Formula, Space group, System, Functional, Remark, Result
Al2PAs (11-20) surface, "R3m, No. 160", t_film = 5.9 Å, rev-vdW-DF2, -, computed smallest direct gap 0.312 eV
InB2Sb3, Imm2, "(100) surface, 3.9 Å film", GGA-PBE, -, computed band gap 0.95 eV
WSSe, R3m, "sheet, 2 layers", HSE06@PBE, doubtful, electron affinity 2.96 eV
spinel MnCr2S4, -, "neutral Mn antisite on the Cr site (Mn_Cr), 28-atom supercell", GGA-PBE, "not the ground state; doubtful: the moment doesn't fit the electron count, so bands are partly filled on this k-mesh", net spin moment of the cell 44.67 μB; largest spin moment on one atom 4.069 μB